Simulation summary

Crystal	Space group	Case	Theory	Remark	Result
ordered Cd0.25Hg0.25Zn0.5S	P3m1	under biaxial strain of +2.4% in the (0001) plane	DFT (PBE)	-	energy relative to the unstrained cell 8.056 meV/atom; mean in-plane stress, positive in tension 2.323 GPa
CoPt3Ni2Cu6	Pmm2	+2.4% biaxial strain in the (100) plane, other dimensions held	DFT (PBEsol)	doubtful	energy relative to the unstrained cell 18.00 meV/atom
C4Nb3Ta2Ti3	P3m1	+3.6% biaxial strain parallel to (0001), zero out-of-plane strain	PET-OMAD-S (machine-learned potential)	-	energy relative to the unstrained cell 45.33 meV/atom; mean in-plane stress, positive in tension 14.12 GPa
ordered ZrGe0.5Si0.5O4	I-4	-3% biaxial strain parallel to (001), zero out-of-plane strain	DFT (PBEsol)	-	energy relative to the unstrained cell 36.90 meV/atom; mean in-plane stress, positive in tension -20.82 GPa
ordered Sn0.5Ge0.5Se	Pmn2_1	+3.6% biaxial strain parallel to (010), zero out-of-plane strain	rev-vdW-DF2	-	energy relative to the unstrained cell 15.56 meV/atom; mean in-plane stress, positive in tension 2.543 GPa
Na2BaMgPNO8	P3	+2.4% uniaxial strain along [11-20]	DFT (PBE)	-	energy relative to the unstrained cell 2.090 meV/atom; uniaxial stress, positive in tension 2.466 GPa
GeSiTaTi	Pmmm	under biaxial strain of -1% in the (010) plane	MACE-MPA-0 (machine-learned potential)	-	energy relative to the unstrained cell 3.870 meV/atom; mean in-plane stress, positive in tension -3.979 GPa
CoFe2Ni	P4/mmm	applied [001]–[100] shear of +1.5%	EAM (force field)	doubtful: it relaxed to a cell whose proportions differ from the given one's by over 8%	energy relative to the unstrained cell 0.938 meV/atom; shear stress 1.745 GPa